{"compound": "orthorhombic LiInS₂", "method": "derived from AMSET without the carriers' screening of phonons (r²SCAN's bands fitted to HSE06's, with spin-orbit coupling), and from the phonons' Boltzmann equation (r²SCAN)", "figure of merit zT at 600 K and optimal hole doping, with κ_l scaled from its 300 K value": 0.108}
{"compound": "Mn3Si", "space_group": "I4/mmm", "system": "(112) surface", "method": "r²SCAN", "surface energy γ [J/m^2]": 1.84}
{"compound": "CsAuF₄", "space_group": "Immm", "method": "PBE0", "magnetic moment per atom [μB per atom]": 0.00}
{"compound": "CdZnGe₂P₄", "space_group": "P2₁2₁2", "system": "temperature: 300", "method": "r²SCAN", "r2SCAN Boltzmann-transport lattice thermal conductivity κ_l along the best-conducting direction at room temperature [W/(m·K)]": 15.61, "r2SCAN-BTE orientationally averaged lattice thermal conductivity at room temperature in the isotopically pure limit [W/(m·K)]": 15.66, "4-phonon to total scattering rate ratio for heat-carrying modes (phonon BTE, r2SCAN, 300 K) [%]": 7.5, "cutoff MFP giving half of the total lattice thermal conductivity at room temperature by the BTE with the r2SCAN meta-GGA [nm]": 431.8, "phononic thermal conductivity κ_ph parallel to the crystallographic a axis at room temperature from the BTE at the r2SCAN level [W/(m·K)]": 15.61, "lattice contribution to the thermal conductivity along b at room temperature (Boltzmann transport, r2SCAN meta-GGA) [W/(m·K)]": 14.66}
{"compound": "MgHg2Se2S", "space_group": "Cmc21", "system": "temperature: 300", "method": "PBEsol", "maximum directional κ_lat at room temperature from the phonon BTE with PBEsol force constants [W/(m·K)]": 0.87, "PBEsol-BTE mean phonon thermal conductivity at room temperature neglecting phonon-isotope scattering [W/(m·K)]": 0.71, "relative contribution of four-phonon processes to the scattering of heat-carrying modes at room temperature, from the Boltzmann transport equation with the PBEsol functional [%]": 40.6, "MFP above which phonons contribute half of κ_L at room temperature from the Boltzmann transport equation with PBEsol [nm]": 35.0, "κ_lat (a axis, 300 K, PBEsol BTE) [W/(m·K)]": 0.62, "b-axis lattice thermal conductivity κ_lat at room temperature (PBEsol, phonon BTE) [W/(m·K)]": 0.62}
{"compound": "Mg₃ZnSe₄", "space_group": "P4̄3m", "method": "r²SCAN", "phononic thermal conductivity κ_ph parallel to the crystallographic a axis at room temperature from the BTE at the r2SCAN level [W/(m·K)]": 16.26, "lattice contribution to the thermal conductivity along b at room temperature (Boltzmann transport, r2SCAN meta-GGA) [W/(m·K)]": 16.26, "c-axis κ_lat at room temperature from first-principles Boltzmann transport (r²SCAN) [W/(m·K)]": 16.26, "cutoff MFP giving half of the total lattice thermal conductivity at room temperature by the BTE with the r2SCAN meta-GGA [nm]": 132.9, "r2SCAN-BTE orientationally averaged lattice thermal conductivity at room temperature in the isotopically pure limit [W/(m·K)]": 17.43, "4-phonon to total scattering rate ratio τ_4ph⁻¹/τ_tot⁻¹ for heat-carrying modes at room temperature (r2SCAN) [%]": 14.7}
{"compound": "NiGeS", "space_group": "Pca2₁", "method": "r²SCAN", "shear modulus G [GPa]": 86, "tensile modulus [GPa]": 210}
{"compound": "Cu₂NiTeO₆", "space_group": "I2₁2₁2₁", "method": "r²SCAN+U with independent particles and r²SCAN+U's gap, at long wavelengths", "static birefringence Δn (IPA)": 0.021, "long-wavelength refractive index (IPA)": 2.23}